Simulation summary

Crystal, Space group, Case, lab value, Theory, Remark, Result
Co5Pd, P-3m1, "Pt substituting for Pd, 25% Pt", -, DFT-r2SCAN, -, density of states within about 0.4 eV of the Fermi level 0.819 states/eV per atom; spin polarisation near the Fermi level -66.34 %; net spin moment of the cell 36.73 μB; largest spin moment on one atom 1.955 μB
rutile WO2, P42/mnm, "(101) surface, 7.1 Å film", -, DFT-r2SCAN, -, mean distance to the nearest neighbour 1.924 Å; distance between the film's outermost nuclei 5.841 Å; shortest distance between two atoms 1.858 Å
NaCaP, "F-43m, #216", -, -, DFT-r2SCAN, -, energy of formation -1.00 eV/atom
Ca2PdAl3, "R-3m, #166", "neutral calcium-site vacancy, 24-atom simulation cell, with respect to the elemental phases", -, DFT-PBEsol, -, defect formation energy 2.11 eV
Cu5Si, Cm, -, -, DFT-PBEsol, -, density of states within about 0.4 eV of the Fermi level 0.299 states/eV per atom
rutile stannic oxide, "P4_2/mnm, #136", -, "band gap = 3.6 eV (rutile, direct, low temperature)", DFT-HSE06, -, calculated band gap 2.93 eV
TiTaGe, I4/mmm, "(001) surface, 14.1 Å film", -, PET-OMat-S (machine-learned potential), -, surface energy 1.20 J/m2
Hf2ZrIn3 (010) surface, "Cmmm, #65", 6.6 Å thick film, -, WC, doubtful: it includes the strain energy of another functional's geometry, surface energy 1.53 J/m2
SrPdAuGa2, "Cmme, #67", "neutral palladium-site vacancy, 30 atoms/cell", -, OFR2, -, density of states within about 0.4 eV of the Fermi level 0.465 states/eV per atom
Sc4IrCo2, R-3m, "(10-11) surface, 11.2 Å film", -, vdW-DF-cx, doubtful: it includes the strain energy of another functional's geometry, surface energy 1.97 J/m2
ZnIn6GeN8, "Pm, #6", "indium-site aluminum (site 6 of 6), 1/12 substitution", -, DFT-HSE06, -, calculated widest gap near the Fermi level 1.056 eV; calculated gap between filled and empty levels 1.056 eV
InGa5N3As3, P3m1, "Si substituting for N (site 1 of 3), 1 in 12", -, DFT (LDA), "doubtful: the moment doesn't fit the electron count, so bands are partly filled on this k-mesh", calculated gap between filled and empty levels 0.000 eV